{"formula": "bare, unpassivated (100) ZrN", "case": "surface N atom (bonded to 6 Zr; 2.3 Å below the surface's top heavy atom; one of 13 alike)", "xc": "r2SCAN on r2SCAN+rVV10 geometries", "initial-state Bader charge of N (no core hole) [e]": -1.96, "Bader charge on core-ionised N, counting the hole's positive charge [e]": -1.58}
{"formula": "a stack of amorphous Al2O3 between W(110) electrodes", "case": "interface 1", "xc": "DFT-PBEsol", "remark": "one small model of the interface; the same calculation in HSE06 failed its lab check", "barrier for electron emission from the metal Fermi level to the oxide conduction band edge [eV]": 0.75}
{"formula": "2H-WS2", "sg": "P63/mmc", "case": "N on S's site next to N on S's site, 2H polytype, at the measured lattice, charge 0, atom: N with 3 W at 2.01 to 2.02 Å, part of the defect", "xc": "HSE06 ΔSCF on r2SCAN geometries", "remark": "such values missed their lab check", "N 1s XPS chemical shift vs. N on the S site (q = -1) [eV]": 0.62}
{"formula": "interstitial hydrogen in amorphous indium gallium oxide (In:Ga = 3:1)", "xc": "DD-PBE0", "remark": "a learned potential made the glass; leaves out levels buried in the valence band; some of its traps are shallow in r2SCAN, and may ionise in a larger cell", "standard deviation over sites of the occupied Kohn-Sham level of H, charge -1 [eV]": 0.26}
{"formula": "CH₂CH₂I* → CH₂CHI* + H* on Ir(111)", "xc": "harmonic transition-state theory on optB88-vdW//rev-vdW-DF2", "remark": "the same calculation in rev-vdW-DF2 missed its lab check on barriers", "decadic logarithm of the forward rate coefficient in s⁻¹ at 200 °C": 1.5, "decadic logarithm of the forward rate coefficient in s⁻¹ at 300 °C": 3.6, "decadic logarithm of the forward rate coefficient in s⁻¹ at 400 °C": 5.1, "log₁₀(k_−1/s⁻¹), reverse step, per site with θ = 1 for each reacting adsorbate, T = 300 °C": 3.7}
{"formula": "amorphous In-Ga-Zn oxide (In:Ga:Zn = 2:3:1)", "case": "Ga atom (bonded to 4 O; 3.59 Å from the defect) at interstitial H (charge -1; as H on metal; nearest metals Zn at 1.6 Å, Ga at 1.9 Å, Zn at 2.3 Å, Ga at 2.8 Å and Ga at 3.0 Å)", "xc": "HSE06 on r2SCAN geometries", "remark": "such values missed their lab check; a learned potential made the glass; usually not the lowest form at this charge", "⁷¹Ga QCC (C_Q) [MHz]": 20.0}
{"formula": "Rh (243) surface", "sg": "Fm3̄m, no. 225", "case": "unreconstructed (111) vicinal", "xc": "RPBE on rescaled PBEsol geometries", "remark": "not checked against measurements", "WF [eV]": 4.63, "experimental value": "Rh (fcc, Fm-3m): work function 4.8 eV (photoelectric)"}
{"formula": "gas-phase reaction GaH3 + NH3 → GaH2(NH2) + H2", "xc": "ωB97M(2)//PBE0-D3(BJ)", "remark": "not checked against measurements", "reaction enthalpy ΔH_r at T = 298 K [kJ/mol]": -42.6}